r²SCAN predicts that Sr2AuSb (space group P4/mmm) has a DOS within ~0.2 eV of E_F of 0.286 states/eV per atom, an avg. Fermi velocity v_F of 6.584 10⁵ m/s, a Drude ħω_p (rms average over x, y and z) of 3.467 eV, an unscreened plasma frequency along c of 5.391 eV, an orientation-averaged ρλ product of 29.47 10⁻¹⁶ Ω m² and a resistivity–mean free path product in the basal plane of 80.51 10⁻¹⁶ Ω m².
r²SCAN predicts that EuZnSi (space group P6_3/mmc) has a DOS within ~0.2 eV of E_F of 1.290 states/eV per atom, a degree of spin polarisation around E_F of 95.79 % and a max. atomic spin moment m_s of 6.857 Bohr magnetons.
optB88-vdW gives VTa2W3 (space group P4/mmm) a DOS within ~0.2 eV of E_F of 0.794 states/eV per atom.
GGA-PBEsol predicts that ordered In1.5Ga0.5Te3 (space group R3) has a DOS within ~0.2 eV of E_F of 0.155 states/eV per atom.
BEEF-vdW predicts that RuRhGa2 (space group P4/mmm) (cell parameters taken from RuRhAl2) has a DOS within ~0.2 eV of E_F of 0.357 states/eV per atom and an avg. Fermi velocity v_F of 6.038 10⁵ m/s.
LDA predicts that La3FeBi (space group R3m) (under biaxial strain of +2% in the (0001) plane, other dimensions fixed) has a DOS within ~0.2 eV of E_F of 0.874 states/eV per atom, an elastic strain energy of 9.441 meV atom⁻¹ and a mean in-plane stress (negative in compression) of 2.716 GPa.
HSE06 predicts that BaRh2Cu3 (space group P6/mmm) (cell parameters taken from BaRh2Zn3) has a DOS within ~0.2 eV of E_F of 0.599 states/eV per atom.
MS0 predicts that Zr2TaC3 (space group P-3m1) has a DOS within ~0.2 eV of E_F of 0.233 states/eV per atom.
OFR2 predicts that HfTaNbIr (space group F-43m) has a DOS within ~0.2 eV of E_F of 0.831 states/eV per atom and an avg. Fermi velocity v_F of 3.439 10⁵ m/s.
LDA gives ScPt3Al2 (space group P4/mmm) a DOS within ~0.2 eV of E_F of 0.453 states/eV per atom.
PBEsol+D3(BJ) predicts that Sr2CaCu (space group P4mm) (remark: doubtful) has a DOS within ~0.2 eV of E_F of 0.999 states/eV per atom and an avg. Fermi velocity v_F of 2.962 10⁵ m/s.
vdW-DF2 gives ZrTiCu (space group P4/nmm) a DOS within ~0.2 eV of E_F of 0.784 states/eV per atom.
LDA gives MoP (space group P-6m2) a DOS within ~0.2 eV of E_F of 0.379 states/eV per atom and an avg. Fermi velocity v_F of 6.379 10⁵ m/s.
rev-vdW-DF2 gives SnZn3Te4 (space group P-43m) a DOS within ~0.2 eV of E_F of 0.197 states/eV per atom.
r²SCAN predicts that In2Al2PSb3 (space group R3m) (-3% biaxial strain parallel to (0001)) has a DOS within ~0.2 eV of E_F of 0.032 states/eV per atom, an elastic strain energy of 19.24 meV atom⁻¹ and a mean in-plane stress (negative in compression) of -3.599 GPa.
r²SCAN gives SrPt2Cu3 (space group P6/mmm) a DOS within ~0.2 eV of E_F of 0.350 states/eV per atom, a Drude ħω_p (rms average over x, y and z) of 5.199 eV, an ab-plane unscreened plasma frequency of 4.802 eV, an unscreened plasma frequency along c of 5.913 eV, an orientation-averaged ρλ product of 14.04 10⁻¹⁶ Ω m² and a resistivity–mean free path product in the basal plane of 15.67 10⁻¹⁶ Ω m².